Simulation summary

KLiTa2O6 (Fm-3m) by optPBE-vdW (remark: doubtful: the cell and its end members may not have kept one structure) → KTaO3–LiTaO3 mixing energy (Pm-3m endmembers as reference) 5.246 meV/atom